Formula & Symmetry & Case & Functional & Remark & Result \\
\hline
chlorinated rutile TiO2(110), with 2.6 terminal Cl and 2.6 bridging Cl per nm² & - & Ru atom (bonded to 4 O) of intact adsorbed RuO4, coverage 0.87 per nm² & PBEsol ΔSCF on r²SCAN+rVV10 geometries & its lab check passed, but had no case like this; its calibration, in a metal, may not carry over; less sure, as electrons probably drifted into a level that the hole pulls down; functionals disagree widely; less sure for a transition metal in a compound & E$_{B}$(Ru 3d5/2) (adsorbate-free surface E$_{vac}$ = 0, calibrated to one experimental line) 292.58 eV \\
cubic ZnS (F-43m) with Br on 6.25% of the S sites (1.6×10²¹ cm⁻³) & - & periodic array of neutral dopants, at the undoped r2SCAN lattice, no spin-orbit coupling & r2SCAN & the same calculation in HSE06 missed its lab check; the sampled k-points may miss some valleys & m*$_{e}$,opt 0.495 m_e; bare plasma energy 2.11 eV \\
Al$_{2}$O$_{3}$ on (0001) 4H-SiC & - & Al atom (bonded to 4 O at 1.80 to 1.98 Å and 1 Al at 2.71 Å; 1.5 Å from the defect's centre; 1.5 Å into the amorphous Al2O3 from the interface at the C face (000-1) of 4H-SiC) at an O vacancy (charge 0; 2.1 Å into the amorphous Al2O3 from the interface at the C face (000-1) of 4H-SiC) in a stack & HSE06 ΔSCF & atoms' shifts narrowly missed their lab check; one small model of the interface; the frozen core made Al's shifts 12% off in test molecules & defect-induced shift in the Al 2p binding energy of the same atom -0.91 eV \\
K-for-Ta substitution in amorphous TaB$_{2}$ & - & mean over sites & RPBE on r²SCAN geometries & not checked against measurements; a learned potential made the glass; some hops differ from the host atom's; only 2 sites gave a value; sites were chosen for an easy hop of the host's atom & solute–vacancy binding energy for an adjacent Ta vacancy (positive = attraction) 0.41 eV; difference in vacancy-mediated diffusion activation energy from Ta self-diffusion, taken as barrier difference less vacancy binding energy -1.67 eV \\
wurtzite gallium nitride & No. 186 & defect pair of a lithium-on-gallium substitution and an interstitial beryllium atom, charge +1, spin 1/2, about Cs symmetry, nucleus: Ga with 4 N at 1.94 to 1.95 Å, 3.49 Å from the atom with the most spin & r²SCAN on HSE06 geometries & the isotropic part lacks core polarization; in a test radical the isotropic part was over 25% off the all-electron value & A$_{iso}$(⁶⁹Ga) -17.5 MHz; dipolar hyperfine coupling T(⁶⁹Ga) (A∥ = A$_{iso}$ + 2T) 0.59 MHz \\
Si3N4 on the polar faces of GaN & - & N atom (bonded to 3 Ga at 1.87 to 1.88 Å; 3.6 Å from the defect's centre; 0.8 Å into the GaN from the interface at the N face (000-1) of GaN) at a Si dangling bond (backed by three N) (charge 0; spin moment 1 μB; 1.0 Å into the amorphous Si3N4 from the interface at the N face (000-1) of GaN) in a stack & PBEsol ΔSCF on HSE06 geometries & atoms' shifts narrowly missed their lab check; one small model of the interface & initial-state (IS) core-level shift ΔE$_{IS}$ of N 1s, with the mean binding energy inside the defect-free GaN taken as zero -0.83 eV; N 1s core-level shift due to final-state screening, measured from the interior average of the GaN with the defect absent 0.01 eV \\
V_Si–H complex near the interface of Si$_{4}$O$_{5}$N$_{2}$ on Si(001) & - & 1.0 Å into the Si from interface 1 & HISS & one site in one model; the defect moves or rebonds away from this site; not checked against measurements & binding energy of H relative to a free H atom (positive if bound), charge state 0 before and after binding 3.49 eV; dissociation energy to release a free H atom with the Fermi level at the CBM of Si (positive if bound) 3.57 eV \\
zinc-blende indium phosphide & No. 216 & interstitial oxygen atom, charge 0, C1 but nearly Cs symmetry, local vibrational mode: the 3rd highest of 5 found about its light atoms, mostly of atoms other than the defect's O & PBEsol at r²SCAN's lattice & the defect has a further local mode, which wasn't calculated; may lie within the host's longitudinal optical band & vibrational wavenumber in the harmonic approximation using a cell with 64 sites and a single k point 351 cm⁻¹ \\
CuAu-I ordered GaInAs$_{2}$ & No. 115 & defect pair of a silicon-on-indium substitution and an interstitial hydrogen atom, In and Ga in alternate (001) planes (the real alloy is mostly random), charge 0, Cs symmetry, local vibrational mode: the 2nd highest of 5, a bend or wag of H across its bond to Si & RPBE at r²SCAN's lattice & - & vibrational wavenumber in the harmonic approximation using a cell with 64 sites and a single k point 872 cm⁻¹ \\
gaseous TaO(OMe)3 & - & name: trimethoxooxotantalum & binary-encounter-Bethe (BEB) theory on G0W0 levels//ωB97X-D3(BJ) & not checked against measurements & σ$_{ion}$ (total, electron impact, 100 eV) 20.3 Å²; σ$_{ion}$ (total, electron impact, 200 eV) 16.8 Å²; σ$_{ion}$ (total, electron impact, 500 eV) 10.2 Å²; σ$_{ion}$ (total, electron impact, 1000 eV) 6.29 Å² \\
non-crystalline In-Zn oxide of metal composition In:Zn = 1:1 & - & H atom (neighbours Zn at 1.60 Å (which has 3 O), In at 2.02 Å (4 O), Zn at 2.09 Å (4 O); nearest O at 2.44 and 2.44 Å) at an O vacancy with one H 2.3 Å away (charge -1; as H on metal; the missing O was bonded to 1 In and 3 Zn; the metals nearest to the vacant site are In at 1.5 Å, Zn at 1.7 Å, Zn at 1.9 Å, Zn at 2.4 Å and Zn at 3.4 Å) & r2SCAN & such values missed their lab check, which had only other elements; a learned potential made the glass; it may ionize in a larger cell; metals trap two of the electrons, and in HSE06 such forms are almost never as stable as charge +1 & ²H quadrupole coupling C_Q (eQV_zz/h) 0.070 MHz; asymmetry parameter of the nuclear quadrupole interaction 0.21 \\
H$_{3}$PO$_{4}$-assisted hydrolysis of the Ge–Si bond in the SiGe cluster model Ge(SiH$_{3}$)$_{3}$-SiH$_{3}$ in aqueous solution & - & 3 further explicit waters, etchant at 1 mol/L, direct path with no adduct & ωB97M-V/SMD//B3LYP-D4 & this method missed its lab check; the change with temperature is unreliable; ωB97M-V's barriers for Ge and SiGe are far above those from measured etch rates & overall free-energy barrier ΔG‡ (80 °C, largest climb from the reactants or any earlier minimum) 208.7 kJ/mol; common logarithm of the transition-state theory (TST) rate per bond per second in 1 molar etchant at 80 °C -18.0; overall free-energy barrier ΔG‡ (160 °C, largest climb from the reactants or any earlier minimum) 222.1 kJ/mol; common logarithm of the transition-state theory (TST) rate per bond per second in 1 molar etchant at 160 °C -13.8 \\
an O vacancy with added NH near the interface of amorphous Al2O3 on β-Ga2O3(-201) & - & 1.1 Å into the amorphous Al2O3 from interface 1 & HISS & one site in one model; the passivant doesn't stay bonded at the defect; includes a wider rearrangement of the stack; the same calculation in HSE06 missed its lab check & E(+6/+3) − E$_{V}$(β-Ga$_{2}$O$_{3}$) 1.19 eV; E(+3/0) − E$_{V}$(β-Ga$_{2}$O$_{3}$) 2.26 eV \\
reaction 1/2 [ScBr3]2(g) + 4 SiH4(g) → ScSi(s) + 3 SiH3Br(g) + 7/2 H2(g) & - & - & optB88-vdW//rev-vdW-DF2 & this method missed its lab check, putting depositions too far uphill & reaction energy from total electronic energies 1.46 eV; Δ$_{r}$G at 200 °C, p$_{i}$ = 1 bar for every gas 0.33 eV; Δ$_{r}$G at 300 °C, p$_{i}$ = 1 bar for every gas 0.11 eV; Δ$_{r}$G at 400 °C, p$_{i}$ = 1 bar for every gas -0.11 eV \\
beta-Ga2O3 & C2/m & Be on Ga's site next to S on O's site, charge 0, spin 1/2, on the Ga site with 4 O at a mean 1.84 Å and the O site with 3 Ga at a mean 1.91 Å, about Cs symmetry & HSE06 & this charge is never the stable one & summed spin population Σρ(Be) 0.01 electrons; summed spin population Σρ(Ga) 0.00 electrons; summed spin population Σρ(O) 0.26 electrons; summed spin population Σρ(S) 0.74 electrons \\
S on As's site in free-standing monolayer arsenene (buckled honeycomb) & - & - & rev-vdW-DF2 & not checked against measurements & formation energy in charge state 0, referenced to the α-S and solid As elemental phases 0.61 eV; E$_{form}$,0 with μ_As from the monolayer and the others from the elements 0.73 eV \\